{"formula": "monoclinic SiSn", "sg": "Cm", "case": "Bi_Sn (site 5 of 5), 1 of 15 replaced", "xc": "r²SCAN", "unit-cell edge length a [Å]": 7.436, "b [Å]": 4.289, "cell parameter along the c axis [Å]": 17.47, "average of the 4 shortest interatomic distances from the doping site [Å]": 2.793, "relative change in mean atomic volume [%]": 1.585}
{"formula": "trigonal Cr₃HfTi₂N₆", "sg": "P3m1", "xc": "r²SCAN", "unit-cell edge length a [Å]": 3.033, "cell parameter along the c axis [Å]": 14.48}